Calculated properties

Calculations on GaBN<sub>2</sub> (#115) with PBEsol+D3 (remark: doubtful: the cell and its end members may not have kept one structure) yield a formation energy referenced to the F-43m phases of GaN and BN of 352.9 meV per atom.